Calculated properties

| Compound | Symmetry | Theory | Result |
|---|---|---|---|
| Hf4Ir5Zn | #123 | r2SCAN meta-GGA | mean atoms-in-molecules (AIM) basin volume for Hf 12.0 Å3; mean atoms-in-molecules (AIM) basin volume for Ir 21.6 Å3; mean atoms-in-molecules (AIM) basin volume for Zn 11.2 Å3 |
| SrTaO3 | #74 | r2SCAN meta-GGA | mean atoms-in-molecules (AIM) basin volume for Sr 16.4 Å3; mean atoms-in-molecules (AIM) basin volume for Ta 9.9 Å3; mean atoms-in-molecules (AIM) basin volume for O 13.0 Å3 |
| TiNi2Pd | #123 | r2SCAN meta-GGA | mean atoms-in-molecules (AIM) basin volume for Ti 9.1 Å3; mean atoms-in-molecules (AIM) basin volume for Ni 12.4 Å3; mean atoms-in-molecules (AIM) basin volume for Pd 16.3 Å3 |
| Y4SiSb2 | #122 | r2SCAN+rVV10 | mean atoms-in-molecules (AIM) basin volume for Y 17.6 Å3; mean atoms-in-molecules (AIM) basin volume for Si 35.6 Å3; mean atoms-in-molecules (AIM) basin volume for Sb 39.8 Å3 |
| Ti3GaC2 MAX phase | - | r2SCAN meta-GGA | mean atoms-in-molecules (AIM) basin volume for Ti 9.0 Å3; mean atoms-in-molecules (AIM) basin volume for Ga 22.1 Å3; mean atoms-in-molecules (AIM) basin volume for C 12.9 Å3 |
| MnRh3Al4 | #47 | r2SCAN meta-GGA | mean atoms-in-molecules (AIM) basin volume for Mn 15.4 Å3; mean atoms-in-molecules (AIM) basin volume for Rh 22.4 Å3; mean atoms-in-molecules (AIM) basin volume for Al 6.0 Å3 |
| Li2TlPS4 | I-42m | r2SCAN meta-GGA | mean atoms-in-molecules (AIM) basin volume for Li 4.1 Å3; mean atoms-in-molecules (AIM) basin volume for Tl 28.6 Å3; mean atoms-in-molecules (AIM) basin volume for P 10.3 Å3; mean atoms-in-molecules (AIM) basin volume for S 31.7 Å3 |
| CaCoC2 | Cc | r2SCAN meta-GGA | mean atoms-in-molecules (AIM) basin volume for Ca 12.1 Å3; mean atoms-in-molecules (AIM) basin volume for Co 13.7 Å3 |
| ZnMnTi2O6 | #146 | r2SCAN+U | mean atoms-in-molecules (AIM) basin volume for Zn 9.0 Å3; mean atoms-in-molecules (AIM) basin volume for Mn 9.7 Å3; mean atoms-in-molecules (AIM) basin volume for Ti 6.9 Å3; mean atoms-in-molecules (AIM) basin volume for O 12.3 Å3 |
| Pb10O4(BO3)3I3 | #9 | r2SCAN meta-GGA | mean atoms-in-molecules (AIM) basin volume for Pb 25.5 Å3; mean atoms-in-molecules (AIM) basin volume for B 1.7 Å3; mean atoms-in-molecules (AIM) basin volume for O 15.0 Å3; mean atoms-in-molecules (AIM) basin volume for I 47.3 Å3 |
| C22H22O4 | #2 | r2SCAN+rVV10 | mean atoms-in-molecules (AIM) basin volume for C 9.8 Å3; mean atoms-in-molecules (AIM) basin volume for H 6.3 Å3; mean atoms-in-molecules (AIM) basin volume for O 15.6 Å3 |
| BaPtCu2 | #160 | r2SCAN meta-GGA | mean atoms-in-molecules (AIM) basin volume for Ba 28.9 Å3; mean atoms-in-molecules (AIM) basin volume for Pt 26.0 Å3; mean atoms-in-molecules (AIM) basin volume for Cu 17.2 Å3 |
| Ru(NH3)2(NO)Cl3 | #14 | r2SCAN+rVV10 | mean atoms-in-molecules (AIM) basin volume for Ru 12.2 Å3; mean atoms-in-molecules (AIM) basin volume for O 15.5 Å3; mean atoms-in-molecules (AIM) basin volume for N 13.0 Å3; mean atoms-in-molecules (AIM) basin volume for H 3.3 Å3; mean atoms-in-molecules (AIM) basin volume for Cl 29.9 Å3 |
| SrLa2Pd4As4 | Pmmm | r2SCAN meta-GGA | mean atoms-in-molecules (AIM) basin volume for Sr 18.2 Å3; mean atoms-in-molecules (AIM) basin volume for La 21.8 Å3; mean atoms-in-molecules (AIM) basin volume for Pd 20.7 Å3; mean atoms-in-molecules (AIM) basin volume for As 22.3 Å3 |
| Zr2CrIn | P4/mmm | r2SCAN meta-GGA | mean atoms-in-molecules (AIM) basin volume for Zr 17.2 Å3; mean atoms-in-molecules (AIM) basin volume for Cr 19.1 Å3; mean atoms-in-molecules (AIM) basin volume for In 26.0 Å3 |
| RbTaB2O6 | #31 | r2SCAN meta-GGA | mean atoms-in-molecules (AIM) basin volume for Rb 27.2 Å3; mean atoms-in-molecules (AIM) basin volume for Ta 9.0 Å3; mean atoms-in-molecules (AIM) basin volume for B 1.7 Å3; mean atoms-in-molecules (AIM) basin volume for O 16.7 Å3 |